First-principles data

compound	space group	method	remark	mean electron effective mass [m_e]
monoclinic Cd₂Sn₂S₃Se	Cm, monoclinic	HISS	-	0.41
orthorhombic potassium platinum phosphide (K₂PtP₂)	Cmcm, orthorhombic	PBEsol	doubtful	0.15
rhombohedral CaZnAsI	R-3m, rhombohedral	r2SCAN+D3(BJ)	-	0.15
tetragonal silver mercury indium selenide (AgHg₂InSe₄)	I-42m, tetragonal	HSE06	-	0.04
cubic Ba₂MgSeO₆	Fm-3m, cubic	PBEsol	-	0.29
rhombohedral Ag₂TeI₆	R-3, rhombohedral	HSE06+D3(BJ)	-	1.08
trigonal barium manganese tungsten oxide (BaMnWO₆)	P312, trigonal	PBEsol+U+SOC	doubtful	2.88
rhombohedral GeHfO₃	R3m, rhombohedral	PBEsol	-	0.62